Simulation summary

crystal & functional & shortest bond from adsorbate Rh to surface Si [Å] & shortest bond from adsorbate Rh to surface Rh [Å] & shortest bond from adsorbate C to surface Rh [Å] & shortest bond from adsorbate Cl to surface Si [Å] & longest Rh-C bond length within the adsorbate [Å] & longest C-O bond length within the adsorbate [Å] \\
\hline
RhCl(CO)$_{2}$ adsorbate on Si-terminated RhSi(011) with the MnP structure (lattice axes b < a < c) & rev-vdW-DF2 & 2.34 & 2.67 & 2.09 & 2.19 & 2.00 & 1.18 \\